Tl2VHCl6 (P21/c) by r2SCAN+U+rVV10 => mean energy of the filled hydrogen 1s states measured from the valence band edge -6.51 eV, number of 3p electrons per chlorine atom in filled states 5.4, mean energy of the filled chlorine 3p states measured from the valence band edge -2.53 eV
Tl9ScTe6 (I4/m) by r2SCAN+rVV10 => electric field gradient (EFG) Vzz at scandium nuclei -1.90 ×10²¹ V/m², η of the EFG at Sc 0.00, abs(CQ) for Sc 10.1 MHz, frequency of the uppermost Sc NQR line 2.17 MHz
Co₂PdPt (Cmmm) by r2SCAN => Drude plasma energy ħΩ_p 6.38 eV, rms Fermi velocity ⟨v_F²⟩^(1/2) 5.39 ×10⁵ m/s, λ × ρ0 7.83 ×10⁻¹⁶ Ω m², minimum plasma frequency 6.05 eV, maximum plasma frequency 6.90 eV, ρλ along the most favorable axis 6.60 ×10⁻¹⁶ Ω m²
C₁₆H₆Cu₂N₁₆ (P2₁/c) by r2SCAN+rVV10 => electric field gradient (EFG) Vzz at copper nuclei -17.3 ×10²¹ V/m², η of the EFG at Cu 0.51, abs(CQ) for Cu 91.8 MHz, frequency of the uppermost Cu NQR line 47.9 MHz
SrCoRuAs₂ (I4̄m2) by r2SCAN => reflectance (λ = 450 nm) 37 %, reflectance (λ = 550 nm) 45 %, reflectance (λ = 633 nm) 47 %, reflectance (λ = 650 nm) 47 %
AgP₂ (P2₁/c) by GW (G₀W₀@r2SCAN) => calculated min. direct gap 1.24 eV, quasiparticle renormalization factor Z at the VBM 0.77, spectral weight of the quasiparticle peak at the CBM 0.78, calculated band-gap energy (incl. SOC) 1.14 eV, calculated minimum direct band gap with spin-orbit coupling 1.24 eV
Cs₃ScPo₃ (C2/m) by r2SCAN+rVV10 => calculated min. direct gap 1.88 eV, calculated band-gap energy (incl. SOC) 1.52 eV
Sr₈IrGa₂ (C2/m) by r2SCAN => strontium 4d density of states at the Fermi energy per eV per strontium atom 0.74, iridium 5d density of states at the Fermi energy per eV per iridium atom 0.23, gallium 4s density of states at the Fermi energy per eV per gallium atom 0.019, gallium 4p density of states at the Fermi energy per eV per gallium atom 0.98
Li₃SrNbN₃ (R3̄) by r2SCAN + SOC => valence-band spin splitting 0.00 meV, k-linear spin-splitting coefficient of the valence band 0.00 eV Å, energy separation of the spin-split conduction bands 0.00 meV, coefficient α of the linear-in-k spin splitting in the conduction band 0.00 eV Å
Sc₂RhB₆ (Pbam) by r2SCAN => scandium 3d density of states at the Fermi energy per eV per scandium atom 0.60, rhodium 4d density of states at the Fermi energy per eV per rhodium atom 0.66, boron 2p density of states at the Fermi energy per eV per boron atom 0.13
Cs₂LiInBr₆ (R3̄m) by r2SCAN + SOC => valence-band spin splitting 0.00 meV, k-linear spin-splitting coefficient of the valence band 0.00 eV Å, energy separation of the spin-split conduction bands 0.00 meV, coefficient α of the linear-in-k spin splitting in the conduction band 0.00 eV Å
ZrBr₂Cl₆ (C2/c) by r2SCAN+rVV10 => shortest Zr–Cl distance 2.33 Å, shortest Br–Cl distance 2.36 Å